First-principles data

- atomic O on the TiN(100) surface, the most weakly bound atom of an adsorbed layer of 5.6 O atoms/nm² (4 per cell), with the others left on the surface, most stable site: rev-vdW-DF2 (remark: metastable, as a structure with a displaced host atom lies lower) O z-coordinate relative to the top atoms of the clean slab (positive towards vacuum) 2.15 angstrom, shortest O–Ti distance 1.63 angstrom, distance from O to its nearest O neighbor in the adlayer 4.21 angstrom, Bader charge on O -0.79 e
- O in a subsurface interstitial site of stepped Rh(211), 1.4 O nm⁻², minimum-energy subsurface site no deeper than 2.15 Å: rev-vdW-DF2 O z-coordinate relative to the top atoms of the clean slab (positive towards vacuum) -0.72 angstrom, shortest O–Rh distance 1.90 angstrom, Bader charge on O -0.80 e
- interstitial O in the Ir(100) subsurface, 1.7 O nm⁻², minimum-energy subsurface site no deeper than 2.15 Å: rev-vdW-DF2 (remark: the real surface reconstructs, unlike this one) O z-coordinate relative to the top atoms of the clean slab (positive towards vacuum) -0.47 angstrom, shortest O–Ir distance 2.04 angstrom, Bader charge on O -0.82 e